Calculated properties

Calculations on Cu₂CoSiS₄ in Pc with DFT (r2SCAN) (remark: not the ground state) yield a formation energy per atom of -0.59 eV per atom.
Calculations on NiAs-type magnesium selenide (under biaxial strain of -0.75% in the (0001) plane) with HSE12 yield a theoretical minimum direct band gap of 3.857 eV, an elastic strain energy of 1.196 meV/atom and a ⟨σ$_∥$⟩ (tension positive) of -1.234 GPa. In experiments on unstrained MgSe (zincblende, F-43m), the band gap is 4.0 eV.
With DFT (r2SCAN), we obtain for CdHgZn2Se4 in P-42m an average volume per atom of 25.8 Å^3/atom.
Calculations on Au$_3$Hg$_2$ in I4/mmm, No. 139 with DFT (PBEsol) yield a lowest optical phonon frequency at Γ (imaginary shown as negative) of 28.40 cm-1.
With MS0, we obtain for PtCuAl$_4$ in R$\bar{3}$m, No. 166 an average volume per atom of 16.4 Å^3/atom.
With DFT-LDA, we obtain for TiTaWPt in F$\bar{4}$3m, No. 216 a DOS within ~0.2 eV of E$_F$ of 0.907 states/eV per atom and a mean Fermi velocity ⟨v$_F$⟩ of 3.526 10⁵ m/s.
With DFT (r2SCAN), we obtain for Ti3RuZnCd in I4/mmm an average volume per atom of 16.1 Å^3/atom.
With MACE-MPA-0+D3(BJ) (machine-learned potential), we obtain for HfSnPt$_2$Se$_8$ in P2/m, No. 10 (+1.2% axial strain in the [100] direction) an average volume per atom of 23.0 Å^3/atom.